Calculated properties

Q: What does LC-ωPBE-D3(BJ)/SMD//B3LYP-D4 with no outer waters give for the uptake of one C3H4O4 by [Ge(C3H2O4)(OH)3(H2O)]⁻ in water, releasing 2 H2O and forming [Ge(C3H2O4)2(OH)(H2O)]⁻ (ligand, in any protonation state: malonate) (remark: not checked against measurements, and ωB97M-V/SMD's mean absolute error on binding constants is 9.3 log units)?
A: The log10 of the equilibrium constant at 25 °C is 7.0.

Q: What does r2SCAN-D4/SMD//B3LYP-D4 with no outer waters give for the complexation of aqueous [Mo(OH)4(H2O)2] by C2H4O2 to form [Mo(C2H3O2)(OH)3(H2O)2] with loss of H2O (ligand, in any protonation state: acetate) (remark: not checked against measurements, and ωB97M-V/SMD's mean absolute error on binding constants is 9.3 log units)?
A: The log10 of the equilibrium constant at 25 °C is 5.9.

Task: estimate the DLPNO-CCSD(T)/CBS//B3LYP-D4 plus ωB97M-V/SMD solvation with no outer waters result for the formation of [Hf(C6H4NO2)(OH)5]²⁻ from [Hf(OH)6]²⁻ and C6H5NO2 in aqueous solution with release of H2O (ligand, in any protonation state: picolinate) (remark: not checked against measurements, and ωB97M-V/SMD's mean absolute error on binding constants is 9.3 log units).
Answer: log10 of the equilibrium constant at 25 °C 6.8

Task: estimate the ωB97M-V/SMD//B3LYP-D4 with no outer waters result for the reaction [Sn(C6H4O2)(OH)2(H2O)2] + C6H6O2 ⇌ [Sn(C6H4O2)2(H2O)2] + 2 H2O in aqueous solution (ligand, in any protonation state: catecholate) (remark: not checked against measurements, and ωB97M-V/SMD's mean absolute error on binding constants is 9.3 log units).
Answer: log10 of the equilibrium constant at 25 °C 1.4 and standard Gibbs energy of reaction at 25 °C -8.1 kJ/mol

Q: What does ωB97M-V/SMD//B3LYP-D4 with 12 explicit outer waters give for the uptake of one C6H6O2 by [WO2(C6H4O2)(OH)(H2O)]⁻ in water, releasing 2 H2O and forming [WO(C6H4O2)2(OH)]⁻ (ligand, in any protonation state: catecholate) (remark: not checked against measurements, and ωB97M-V/SMD's mean absolute error on binding constants is 2.5 log units)?
A: The log10 of the equilibrium constant at 25 °C is -2.1 and the standard Gibbs energy of reaction at 25 °C is 12.1 kJ/mol.

Q: What does PBE0-D3(BJ)/SMD//B3LYP-D4 with 12 explicit outer waters give for the solution-phase reaction [As(HPO4)(OH)4]⁻ + H3PO4 ⇌ [As(H2PO4)2(OH)4]⁻ in water (ligand, in any protonation state: phosphate) (remark: not checked against measurements, and ωB97M-V/SMD's mean absolute error on binding constants is 2.5 log units)?
A: The log10 of the equilibrium constant at 25 °C is -5.5.

Task: estimate the ωB97M-V/SMD//B3LYP-D4 with 12 explicit outer waters plus a DLPNO-CCSD(T) correction found without them result for the complexation of aqueous [Ge(OH)4] by C9H7NO to form [Ge(C9H6NO)(OH)3] with loss of H2O (ligand, in any protonation state: 8-hydroxyquinolinate) (remark: not checked against measurements, and ωB97M-V/SMD's mean absolute error on binding constants is 2.5 log units).
Answer: log10 of the equilibrium constant at 25 °C 5.0

Task: estimate the PBE0-D3(BJ)/SMD//B3LYP-D4 with 12 explicit outer waters result for the complexation of aqueous [MoO(OH)3(H2O)] by C2H8O7P2 to form [MoO(C2H6O7P2)(OH)(H2O)2] with loss of H2O (ligand, in any protonation state: 1-hydroxyethane-1,1-diphosphonate) (remark: not checked against measurements, and ωB97M-V/SMD's mean absolute error on binding constants is 2.5 log units).
Answer: log10 of the equilibrium constant at 25 °C 6.5

Q: What does LC-ωPBE-D3(BJ)/SMD//B3LYP-D4 with no outer waters give for H3PO4 binding to [TiO(H3PO4)(H2O)4]²⁺ in water (giving [Ti(H2PO4)(H3PO4)(OH)(H2O)3]²⁺ + H2O) (ligand, in any protonation state: phosphate) (remark: not checked against measurements, and ωB97M-V/SMD's mean absolute error on binding constants is 9.3 log units)?
A: The log10 of the equilibrium constant at 25 °C is 3.9.

Q: What does PBE0-D3(BJ)/SMD//B3LYP-D4 with 12 explicit outer waters give for complex formation in aqueous solution according to [VO2(C3H4O4)(H2O)3]⁺ + C3H4O4 ⇄ [VO(C3H3O4)(C3H4O4)(OH)]⁺ + 3 H2O (ligand, in any protonation state: malonate) (remark: not checked against measurements, and ωB97M-V/SMD's mean absolute error on binding constants is 2.5 log units; a species often fell apart among outer waters)?
A: The log10 of the equilibrium constant at 25 °C is 2.5.

Q: What does ωB97M-V/SMD//B3LYP-D4 with 12 explicit outer waters give for the ligand exchange [Hf(OH)6]²⁻ + C3H6O3 → [Hf(C3H4O3)(OH)4]²⁻ + 2 H2O in water (ligand, in any protonation state: L-lactate) (remark: not checked against measurements, and ωB97M-V/SMD's mean absolute error on binding constants is 2.5 log units; a structure keeps a stray imaginary mode)?
A: The log10 of the equilibrium constant at 25 °C is 10.9 and the standard Gibbs energy of reaction at 25 °C is -62.3 kJ/mol.

Task: estimate the ωB97M-V/C-PCM//B3LYP-D4 with no outer waters result for the uptake of one C3H4O4 by [Sb(OH)6]⁻ in water, releasing 2 H2O and forming [Sb(C3H2O4)(OH)4]⁻ (ligand, in any protonation state: malonate) (remark: not checked against measurements, and ωB97M-V/SMD's mean absolute error on binding constants is 9.3 log units).
Answer: log10 of the equilibrium constant at 25 °C 6.2

Task: estimate the LC-ωPBE-D3(BJ)/SMD//B3LYP-D4 with no outer waters result for the complexation of aqueous [TaO(OH)3(H2O)2] by C5H9NO4 to form [Ta(C5H8NO4)(OH)4(H2O)] with loss of H2O (ligand, in any protonation state: L-glutamate) (remark: not checked against measurements, and ωB97M-V/SMD's mean absolute error on binding constants is 9.3 log units).
Answer: log10 of the equilibrium constant at 25 °C 4.3

Task: estimate the PBE0-D3(BJ)/SMD//B3LYP-D4 with 12 explicit outer waters result for the aqueous equilibrium [WO2(C3H2O4)(OH)(H2O)]⁻ + C3H4O4 ⇌ [WO2(C3H3O4)2(OH)]⁻ + H2O (ligand, in any protonation state: malonate) (remark: not checked against measurements, and ωB97M-V/SMD's mean absolute error on binding constants is 2.5 log units).
Answer: log10 of the equilibrium constant at 25 °C -4.0

Q: What does LC-ωPBE-D3(BJ)/SMD//B3LYP-D4 with no outer waters give for the complexation of aqueous [MoO2(C2HO4)2(H2O)] by C2H2O4 to form [MoO2(C2HO4)2(C2H2O4)] with loss of H2O (ligand, in any protonation state: oxalate) (remark: not checked against measurements, and ωB97M-V/SMD's mean absolute error on binding constants is 9.3 log units)?
A: The log10 of the equilibrium constant at 25 °C is -3.8.

Q: What does PBE0-D3(BJ)/SMD//B3LYP-D4 with 12 explicit outer waters give for the aqueous equilibrium [Ge(OH)5]⁻ + C2H6O2 ⇌ [Ge(C2H4O2)(OH)3]⁻ + 2 H2O (ligand, in any protonation state: ethylene glycol) (remark: not checked against measurements, and ωB97M-V/SMD's mean absolute error on binding constants is 2.5 log units)?
A: The log10 of the equilibrium constant at 25 °C is 4.0.

Q: What does ωB97M-V/C-PCM//B3LYP-D4 with no outer waters give for the formation of [Ge(C2H4NO2)2(OH)4]²⁻ from [Ge(C2H4NO2)(OH)5]²⁻ and C2H5NO2 in aqueous solution with release of H2O (ligand, in any protonation state: glycinate) (remark: not checked against measurements, and ωB97M-V/SMD's mean absolute error on binding constants is 9.3 log units)?
A: The log10 of the equilibrium constant at 25 °C is 5.0.

Task: estimate the r2SCAN-D4/SMD//B3LYP-D4 with 12 explicit outer waters result for the aqueous equilibrium [WO3(OH)]⁻ + C6H6O3 ⇌ [WO2(C6H5O3)(OH)2]⁻ (ligand, in any protonation state: maltolate) (remark: not checked against measurements, and ωB97M-V/SMD's mean absolute error on binding constants is 2.5 log units).
Answer: log10 of the equilibrium constant at 25 °C 5.9

Q: What does ωB97M-V/SMD//B3LYP-D4 with 12 explicit outer waters plus a DLPNO-CCSD(T) correction found without them give for the aqueous equilibrium [Ge(OH)4] + C6H5NO2 ⇌ [Ge(C6H4NO2)(OH)3(H2O)] (ligand, in any protonation state: picolinate) (remark: not checked against measurements, and ωB97M-V/SMD's mean absolute error on binding constants is 2.5 log units)?
A: The log10 of the equilibrium constant at 25 °C is 1.0.

Q: What does r2SCAN-D4/SMD//B3LYP-D4 with no outer waters give for the aqueous equilibrium [Sb(OH)6]⁻ + C2H2O4 ⇌ [Sb(C2O4)(OH)4]⁻ + 2 H2O (ligand, in any protonation state: oxalate) (remark: not checked against measurements, and ωB97M-V/SMD's mean absolute error on binding constants is 9.3 log units)?
A: The log10 of the equilibrium constant at 25 °C is 11.3.

Q: What does r2SCAN-D4/SMD//B3LYP-D4 with 12 explicit outer waters give for the ligand exchange [WO3(C6H4O2)(H2O)]²⁻ + C6H6O2 → [WO2(C6H4O2)2]²⁻ + 2 H2O in water (ligand, in any protonation state: catecholate) (remark: not checked against measurements, and ωB97M-V/SMD's mean absolute error on binding constants is 2.5 log units)?
A: The log10 of the equilibrium constant at 25 °C is 4.6.

Task: estimate the DLPNO-CCSD(T)/CBS//B3LYP-D4 plus ωB97M-V/SMD solvation with no outer waters result for the uptake of one C6H8O7 by [B(OH)4]⁻ in water, releasing 3 H2O and forming [B(C6H5O7)(OH)]⁻ (ligand, in any protonation state: citrate) (remark: not checked against measurements, and ωB97M-V/SMD's mean absolute error on binding constants is 9.3 log units).
Answer: log10 of the equilibrium constant at 25 °C 16.2